r2SCAN on HSE06 geometries gives Al-site Co in alpha-aluminum(III) oxide (charge -1, spin 3/2, about C3 symmetry, nucleus: Al with 6 O at 1.89 to 1.93 Å, 2.7 Å from the atom with the most spin) a ²⁷Al nuclear quadrupole coupling constant (NQCC) of 1.16 MHz and a net spin within the atom's Voronoi cell of -0.001 electrons.